DFT results

Compound & Symmetry & System & Functional & Result & observed \\
\hline
W3MoS6Se2 & Cm & - & HSE06@PBE & calculated widest gap near the Fermi level 1.270 eV; calculated gap between filled and empty levels 1.270 eV & - \\
PtCs₂Cl₅F & No. 107 & - & r2SCAN+SOC & mean electron effective mass 1.11 electron masses & - \\
(0001)-oriented rhombohedral In₂O₃ surface & - & 9.8 Å film & r2SCAN+rVV10 & ionization potential 6.57 eV & In2O3 (Ia-3): ionisation energy = 8.15 eV \\
(110)-oriented chalcopyrite ZnGeP₂ surface & No. 122 & 5.8 Å film & PBEsol & calculated smallest direct gap 0.333 eV & bulk ZnGeP2 (chalcopyrite, I-42d): smallest direct gap = 2.37 eV (298 K) \\